compound & space group & theory & result & lab value \\
\hline
FeAl2Si2 & C2/m, monoclinic & r2SCAN & density 3.96 g/cm³; energy above competing phases 128 meV/atom; cohesive energy 4.30 eV/atom; states at Fermi level 0.27 per eV per atom & - \\
KTi3Bi5 & P6/mmm & r²SCAN+rVV10 & density 7.79 g/cm³; energy above competing phases -11 meV/atom; cohesive energy 3.50 eV/atom; states at Fermi level 0.50 per eV per atom & - \\
AgCd2InS4 & Pmn21, orthorhombic & r²SCAN+rVV10 & density 4.85 g/cm³; energy above competing phases 4 meV/atom; cohesive energy 3.27 eV/atom & - \\
Ag4(SO4)Te & P213, cubic & r2SCAN & density 6.51 g/cm³; energy above competing phases -13 meV/atom; cohesive energy 3.56 eV/atom & - \\
Ba2SiTe4 & P21/m, monoclinic & r²SCAN+rVV10 & density 5.20 g/cm³; energy above competing phases 3 meV/atom; cohesive energy 4.04 eV/atom & density = 5.22 g/cm³ (monoclinic) \\
dicopper sulfide & P43212, tetragonal & r2SCAN & density 6.05 g/cm³; energy above competing phases 25 meV/atom; cohesive energy 3.78 eV/atom & density = 5.93 g/cm³ (tetragonal, quenched high-pressure form, specific gravity); Cu2S (phase not stated): cohesive energy = 3.55 eV per atom (heats of formation) \\
Nb3Ga2 & P4/mbm, tetragonal & r2SCAN & density 8.30 g/cm³; energy above competing phases -34 meV/atom; cohesive energy 5.44 eV/atom; states at Fermi level 0.37 per eV per atom & - \\
Ti2Sn3O10 & Cmm2, orthorhombic & r2SCAN & density 5.93 g/cm³; energy above competing phases 32 meV/atom; cohesive energy 5.59 eV/atom & - \\
Sc7Mn6Ge8 & I4/mmm, tetragonal & r2SCAN & density 5.62 g/cm³; energy above competing phases 35 meV/atom; cohesive energy 4.39 eV/atom; states at Fermi level 0.36 per eV per atom & - \\
LiHC2O2 & P-1, triclinic & r²SCAN+rVV10 & density 1.87 g/cm³; energy above competing phases 162 meV/atom; cohesive energy 5.31 eV/atom & - \\
CuSbS & Pnma, orthorhombic & r²SCAN+rVV10 & density 5.43 g/cm³; energy above competing phases 49 meV/atom; cohesive energy 3.51 eV/atom & - \\
Ca2RuH4 & Cmcm, orthorhombic & r2SCAN & density 3.35 g/cm³; energy above competing phases 48 meV/atom; cohesive energy 3.39 eV/atom & - \\
GaTiTaO6 & P42nm & r2SCAN & density 6.80 g/cm³; energy above competing phases 23 meV/atom; cohesive energy 6.46 eV/atom & - \\
NaIO3 & Pnma & r2SCAN & density 4.45 g/cm³; energy above competing phases -95 meV/atom; cohesive energy 3.13 eV/atom & density = 4.277 g/cm³ (orthorhombic, 290.65 K) \\
ZrFe4Al8 & I4/mmm, tetragonal & r2SCAN & density 4.82 g/cm³; energy above competing phases -30 meV/atom; cohesive energy 4.47 eV/atom; states at Fermi level 0.42 per eV per atom & - \\
Ba3Sn4P6 & P21/m & r2SCAN & density 4.67 g/cm³; energy above competing phases 32 meV/atom; cohesive energy 3.71 eV/atom & - \\